DFT results

| crystal | space group | functional | result | expt. |
|---|---|---|---|---|
| Co3Ba2F10 | No. 12 | r²SCAN+U | largest sphere-integrated spin magnetic moment 2.63 Bohr magnetons | - |
| Sn4InAg3Sr2 | No. 115 | r2SCAN | atomic volume 26.1 Å^3/atom | - |
| GaCsO2 | No. 61 | r2SCAN | heat of formation -1.98 eV per atom | - |
| Ga6Ta10B | No. 162 | r2SCAN | magnitude of CQ(B) 0.233 MHz; position of the highest-frequency peak in the boron NQR spectrum 0.116 MHz | - |
| Pd3V13 | No. 38 | r2SCAN | heat of formation -0.13 eV per atom | - |
| Hf5N2 | No. 15 | r2SCAN | computed electronic band gap 0.00 eV | - |
| Na2Fe(HPO3)2 | Pnma | r²SCAN+U | iron electric field gradient (Vzz) 20.7 ×10²¹ V/m²; EFG asymmetry (Fe) 0.04 | - |
| Rb2Cd3Cl8 | C2/m | r²SCAN+rVV10 | heat of formation -1.70 eV per atom | - |
| ZnAs2 | No. 96 | r²SCAN+SOC | r2SCAN gap with SOC 1.32 eV | ZnAs2 (P21/c): band gap = 0.92 eV |
| InPd5Ca6 | No. 71 | r2SCAN | Ca 3d projected DOS at the Fermi level (states/eV per Ca atom) 0.37; Pd 4d projected DOS at the Fermi level (states/eV per Pd atom) 0.14; In 5s projected DOS at the Fermi level (states/eV per In atom) 0.024; In 5p projected DOS at the Fermi level (states/eV per In atom) 1.34 | - |
| C15H9I2N | No. 2 | r²SCAN+rVV10 | conduction-band density-of-states effective mass 6.2 mₑ; effective density of states at the conduction band edge at 300 K 3.9e+20 cm^-3; E_CB2 − E_CB1 0.01 eV; hole effective mass 3.1 mₑ; hole density-of-states effective mass 4.7 mₑ; NV (300 K) 2.5e+20 cm^-3 | - |
| Sn2MgScLa | No. 119 | r2SCAN | 5d orbital population per La atom (occupied states) 2.1; barycentre of the filled part of the La 5d band referenced to the Fermi energy -1.87 eV; 4f orbital population per La atom (occupied states) 0.1; barycentre of the filled part of the La 4f band referenced to the Fermi energy -1.27 eV; 3d orbital population per Sc atom (occupied states) 1.9; barycentre of the filled part of the Sc 3d band referenced to the Fermi energy -1.42 eV | - |